Q: What does HSE06 ΔSCF on r2SCAN+rVV10 geometries give for an N atom (bonded to 2 C and Al) of intact adsorbed Al(NMe2)3 on amorphous HfO<sub>2</sub> with 6.7 OH groups/nm² (coverage 0.84 per nm²) (remark: its lab check passed, but had no case like this; one small patch, and a learned potential made the glass; at best metastable, as a reacted form is lower)?
A: The BE(N 1s) relative to E<sub>vac</sub> of the surface prior to adsorption (single-line experimental calibration) is 402.48 eV.

Q: What does HSE06 hybrid DFT give for Ir on Pb's site in tetragonal PbTiO3 (P4mm)?
A: The lowest stable defect charge state is -1 e.

Task: estimate the LC-ωPBE-D3(BJ)/SMD//B3LYP-D4 with no outer waters result for the aqueous conversion of [Ce(H3SiO4)2(H2O)6]²⁺ (dodecahedral, singlet, ligand bound by 2 O, protonated at O ×6) to [Ce(H3SiO4)2(H2O)5]²⁺ (capped octahedral, singlet, ligand bound by 2 O, protonated at O ×6) (balanced by liquid water; ligand, in any protonation state: silicate) (remark: not checked against measurements).
Answer: standard Gibbs energy change (ΔG°, 25 °C) 15.4 kJ/mol

Q: What does transition-state theory on r2SCAN+rVV10 give for the etch step (*O)3Si(OH) + H2O(g) + H2O(g) → (*O)2Si(OH)2 + *OH + H2O(g) (H2O breaking the Si-O back bond, with a second H2O as the proton's relay) on a-SiO<sub>2</sub> slab carrying 1.4 free OH per nm² of surface (at the Si that starts bonded to O at 1.62, O at 1.63, O at 1.65 and O at 1.66 Å, whose 1.66 Å bond breaks, 1.45 nm² cell) (remark: this method missed its lab check on barriers; one patch of a glass that a learned potential made; one site of one small amorphous model; the barrier may be largely the molecule's release from another site; the surface is metastable, as it has a lower form)?
A: The common logarithm of the rate coefficient in s⁻¹ for crossing the barrier from the adsorbed state at 25 °C is 5.8, the common logarithm of the rate coefficient in s⁻¹ for crossing the barrier from the adsorbed state at 250 °C is 8.4 and the common logarithm of the rate coefficient in s⁻¹ for crossing the barrier from the adsorbed state at 600 °C is 9.8.

Task: estimate the r2SCAN on r2SCAN+rVV10 geometries result for a free-standing Hf<sub>0.5</sub>Zr<sub>0.5</sub>O<sub>2</sub> slab (parent phase: polar orthorhombic Pca21, orientation: (011), cation layers: 8) (polar axis c, Hf and Zr in alternate planes, 1×2 cell, with 1 × (OH⁻ added on the positive face and H⁺ added on the negative face) per 75 Å² cell) (remark: not checked against measurements; includes the effect of the field from its faces' net charge; the bare film is only metastable).
Answer: E<sub>ads</sub> per charge pair put on the faces of the bare film by taking up H<sub>2</sub>O (negative if favourable) -3.160 eV

Q: What does rev-vdW-DF2 give for an ordered monolayer of the thiol C11H25NS (R-SH → RS* + ½ H2, R = 11-aminoundecyl) on clean Co(0001) single-crystal surface (remark: this kind of calculation missed its lab check)?
A: The optimal packing density among 3.81, 4.76 and 5.44 (lowest energy per molecule) is 3.81 molecules/nm².

Q: What does harmonic transition-state theory on rev-vdW-DF2 give for the reaction RuO(CH2CHCHCH2)* → Ru(CH2CHCHCH2)* + O* on Ru(10-15) precovered with 8.9 O per nm² (1.35 nm² cell) (remark: this method missed its lab check on clean surfaces' barriers; the layer rearranges into a higher form than its reference, and a lower one may exist; the search may have missed a lower arrangement of the layer)?
A: The log10 of the forward rate coefficient in s⁻¹ at 200 °C is 0.1, the log10 of the forward rate coefficient in s⁻¹ at 300 °C is 2.4, the log10 of the forward rate coefficient in s⁻¹ at 400 °C is 4.0 and the log10 of the site-normalized backward rate constant in s⁻¹ at unit coverages, 300 °C is 0.8.

Q: What does HSE06 ΔSCF on r2SCAN geometries give for a Ga atom (with a share of the trapped electrons; neighbours O at 1.87, 1.88 and 1.91 Å; nearest metal Ga at 2.50 Å; 1.5 Å from the defect) at an O vacancy (charge 0; the missing O was bonded to 3 Ga; nearest metals Ga at 1.5 Å, Ga at 1.6 Å, Ga at 2.1 Å, Ga at 3.2 Å and Ga at 3.4 Å) in amorphous-phase Ga<sub>2</sub>O<sub>3</sub> (remark: not checked against measurements; a learned potential made the glass)?
A: The Ga 2p core-level binding energy shift relative to the Ga average in the defect-free film is -0.59 eV.

Task: estimate the r2SCAN on r2SCAN+rVV10 geometries result for Ti-substituted 2H-WS<sub>2</sub> (P63/mmc, 4.17% of W replaced, N_Ti = 7.7×10²⁰ cm⁻³) (bulk layered crystal, periodic array of neutral dopants, at the undoped r2SCAN+rVV10 lattice, no spin-orbit coupling) (remark: not checked against measurements; its carriers just fill a band of the ordered array, and might be free in a random alloy).
Answer: valence band edge shift due to doping (lowest split component) -0.739 eV, lowest-sublevel spectral weight of the split valence band edge E<sub>v</sub> 9 %, shift of the second-lowest VBM sublevel (doped − undoped) 0.158 eV and spectral weight in the next-to-lowest level arising from valence band edge splitting 89 %

Q: What does RPBE on r2SCAN geometries give for In on Ta's site in TaN (P-6m2) (rich limits set by the pure elements or spontaneous vacancies, ignoring other compounds) (remark: not checked against measurements)?
A: The heat of solution of bulk indium at the Ta-rich limit is 5.08 eV and the heat of solution of bulk indium at the N-rich limit is 3.19 eV.

Task: estimate the DD-r2SCAN result for substitutional Sb adjacent to interstitial Si in diamond cubic Si (net spin 0 μB at charge +1 and 1 μB at charge 0, in a metastable form at charge +1 and 0) (remark: from an extrapolated curve; such barriers missed their lab check, and real ones can be far lower).
Answer: height of the crossing point above the initial-state minimum in the configuration coordinate diagram, electron capture at q = +1 0.20 eV

Task: estimate the r2SCAN + harmonic transition-state theory result for interstitial B diffusion in cobalt silicide CoSi<sub>2</sub> (Fm-3m, No. 225) (at rest B takes a site of Co and pushes that atom out, under 1 bar each of B2H6 and H2, as if the solution stayed dilute and no compound formed) (remark: not checked against measurements; the lowest interstitial has a host atom off its site, which may take a high barrier to reach; in the undisturbed crystal it would dissolve less, bind to vacancies much more strongly and perhaps move faster; reaching this path from the most stable site may cost more).
Answer: log10 permeability in atoms/(m·s) at 100 °C -14.2

Q: What does RPBE//r2SCAN+rVV10 give for the removal of one surface atom as Rh(g) on N/Rh(100) with 0.9 N atoms nm⁻² adsorbed on the originally clean surface (1.15 nm² cell) (remark: not checked against measurements; an upper bound)?
A: The lowest removal energy found among the sites, with any ligands supplied by the surface is 5.33 eV.

Task: estimate the harmonic transition-state theory on RPBE//rev-vdW-DF2 result for the reaction Al(N(CH3)2)2* + ZrCpCl3* → Al(N(CH3)2)2Cl* + ZrCpCl2* on Al-terminated D023-ZrAl3(110).
Answer: log10 k<sub>fwd</sub> (s⁻¹ per site, unit coverages) at 200 °C 6.4, log10 k<sub>fwd</sub> (s⁻¹ per site, unit coverages) at 300 °C 7.4, log10 k<sub>fwd</sub> (s⁻¹ per site, unit coverages) at 400 °C 8.1 and log10 of the site-normalized backward rate constant in s⁻¹ at unit coverages, 300 °C 3.2

Q: What does r2SCAN+rVV10 give for one Cd atom on free-standing monolayer 1T-ZrS2 with two S vacancies, one in each face and as close as they can be (where it lands, in a periodic sheet of 46 atoms) (remark: the spin state depends on the k-mesh)?
A: The E<sub>HOMO</sub> vs. vacuum level on the side with the atom is -4.97 eV and the absolute LUMO level on the vacuum scale, atom side is -4.81 eV.

Q: What does PBEsol ΔSCF on r2SCAN+rVV10 geometries give for an O atom (bonded to H and Si, and to Mo of the surface) of intact adsorbed SiMe3(OH) on uncovered (110) face of molybdenum (coverage 0.89 per nm²) (remark: its lab check passed, but had no case like this)?
A: The binding energy of the O 1s photoemission line (zero at the Fermi level, calibrated using one measured line) is 532.74 eV.

Task: estimate the DD-PBE0 on HSE06 geometries result for an Al substitutional on Y adjacent to a Ca substitutional on Y in C-type Y<sub>2</sub>O<sub>3</sub> (charge 0, spin 1/2, on the Y site with 6 O at a mean 2.28 Å and the Y site with 6 O at a mean 2.28 Å, about C1 symmetry, nucleus: Y with 6 O at 2.23 to 2.38 Å, 2.28 Å from the atom with the most spin) (remark: a lower, rearranged state exists).
Answer: atomic spin population (Voronoi partitioning) -0.007 electrons

Task: estimate the HSE06 hybrid DFT result for an Ag substitutional on Ti in antiferrodistortive SrTiO<sub>3</sub> (net spin 1 μB at charge -2 and 0 μB at charge -3) (remark: depends on the cell's size; may include a distortion of the host itself; such values missed their lab check).
Answer: lattice relaxation energy in charge state -2, starting from the relaxed structure of charge state -3 1.08 eV, dimensionless Huang–Rhys coupling constant S for the defect relaxing in charge state -2 from its charge -3 geometry 37, effective mode energy in charge state -2, one-dimensional -2/-3 configuration coordinate 23 meV, lattice relaxation energy in charge state -3, starting from the relaxed structure of charge state -2 1.04 eV, dimensionless Huang–Rhys coupling constant S for the defect relaxing in charge state -3 from its charge -2 geometry 36 and effective mode energy in charge state -3, one-dimensional -2/-3 configuration coordinate 22 meV

Q: What does HSE06 hybrid DFT give for a Pt interstitial defect in wurtzite GaN (charge +3, spin 1/2, about C1 symmetry, nucleus: Ga with 4 N at 1.82 to 2.22 Å, 1 Pt at 2.40 Å and 2 Ga at 2.63 to 2.73 Å, 2.4 Å from the atom with the most spin) (remark: this charge is never the stable one)?
A: The ⁶⁹Ga quadrupole coupling constant is -59.2 MHz, the quadrupolar asymmetry parameter η<sub>Q</sub> is 0.62, the atomic spin population (Voronoi partitioning) is -0.006 electrons, the s-orbital spin population in the atom's PAW sphere is -0.004 electrons, the site-projected net spin of p character (PAW sphere) is -0.003 electrons and the atomic d spin population ρ<sub>d</sub> (PAW sphere) is 0.002 electrons.

Q: What does PBEsol on HSE06 geometries give for an Al substitutional on Sn adjacent to a Ta substitutional on Sn in tetragonal rutile SnO<sub>2</sub> (charge +1, spin 1/2, about Cs symmetry, nucleus: Sn with 6 O at 2.03 to 2.25 Å, 2.25 Å from the atom with the most spin)?
A: The atomic spin population (Voronoi partitioning) is -0.005 electrons.

Q: What does r2SCAN meta-GGA give for a P substitutional on Si adjacent to an Y substitutional on Hf in hafnon (HfSiO<sub>4</sub>) (charge 0) (remark: such values missed their lab check, which had only other elements)?
A: The ΔE<sub>B</sub>(Hf 4f) w.r.t. perfect bulk (initial-state approx., 1 atom, 4.5 Å from defect center) is 0.20 eV.

Task: estimate the DD-RSH-CAM result for a N interstitial defect in orthorhombic PbZrO<sub>3</sub> (remark: this charge state isn't settled).
Answer: N–O nearest-neighbour bond length for charge +5 1.34 Å, N–O nearest-neighbour bond length for charge +3 1.23 Å, N–O nearest-neighbour bond length for charge 0 1.34 Å, N–O nearest-neighbour bond length for charge -1 1.44 Å and N–Zr nearest-neighbour bond length for charge -3 2.12 Å

Task: estimate the HSE06 on r2SCAN geometries result for a recoiling Sb atom in GaSb (F-43m) (bonded to 4 Ga, 144-atom cell at 0 K, kicked about 3° off [100], 52° from pointing at a bonded neighbour, on a line that passes 2.0 Å from the Ga atom 4.7 Å ahead, one trajectory after a recoil of 13.1 eV) (remark: not checked against measurements).
Answer: trajectory's peak potential energy above that of the defect-free crystal 11.54 eV

Q: What does r2SCAN meta-GGA give for the nickel silicide NiSi<sub>2</sub> (Fm-3m, No. 225) (fluorite-type structure, in tension along [110], other stresses relaxed) (remark: past the first instability in r2SCAN)?
A: The minimum eigenvalue of the acoustic tensor at 17.5% tensile strain is 26.1 GPa and the minimum eigenvalue of the acoustic tensor at 20% tensile strain is 22.7 GPa.